Computed values

Within r2SCAN meta-GGA, a Si interstitial defect in boron nitride (F-43m) is found to have a closest silicon–nitrogen distance, charge state +4 of 1.63 Å.